solid Al2(C7H16NO2)2(Me)4 (C7H16NO2 has SMILES COCCNCC(C)(C)[O-]), molecular crystal, space group P-1, Z = 2 in the primitive cell | rev-vdW-DF2 | average aluminum–oxygen bond length: 1.918 Å | average aluminum–carbon bond length: 2.002 Å | average aluminum–nitrogen bond length: 2.211 Å | closest approach of hydrogen atoms in different molecules: 2.18 Å | closest intermolecular C···H contact: 2.85 Å | closest intermolecular O···H contact: 2.66 Å
solid Al(C5H6ClO2)3 (C5H6ClO2 has SMILES CC(=O)C(Cl)=C(C)[O-]), molecular crystal, space group C2/c, Z = 2 in the primitive cell | rev-vdW-DF2 | average aluminum–oxygen bond length: 1.892 Å | closest approach of hydrogen atoms in different molecules: 2.14 Å | closest intermolecular C···H contact: 2.76 Å | closest approach of carbon atoms in different molecules: 3.42 Å